DFT-PBEsol gives Ag2HgSnSe2Te2 in C2 a lowest ω_opt(Γ) (< 0 if imaginary) of 21.96 1/cm. hybrid DFT (HSE06) gives Ag4SnBi in F-43m a lowest ω_opt(Γ) (< 0 if imaginary) of 14.93 1/cm. DFT-PBEsol gives KScSSe in R3m a lowest ω_opt(Γ) (< 0 if imaginary) of 110.7 1/cm, a mean electronic dielectric constant ε∞ of 6.376, an isotropically averaged refractive index n(λ → ∞) of 2.525 and an extraordinary minus ordinary refractive index of -0.512. rev-vdW-DF2 predicts that As2S2Se in R3m has a lowest ω_opt(Γ) (< 0 if imaginary) of 56.39 1/cm. DFT-PBEsol predicts that SnPtO4 in Cmmm has a lowest ω_opt(Γ) (< 0 if imaginary) of -91.91 1/cm. PET-OMAD-S (machine-learned potential) predicts that Ag2HgSnSSe3 in Cm has a lowest ω_opt(Γ) (< 0 if imaginary) of 23.15 1/cm. DFT (r2SCAN) predicts that Cd2Mg4Se3Te3 in P3m1 has a lowest ω_opt(Γ) (< 0 if imaginary) of 21.09 1/cm. DFT-PBEsol predicts that Ru2Co2Cu in I4mm has a lowest ω_opt(Γ) (< 0 if imaginary) of 109.9 1/cm.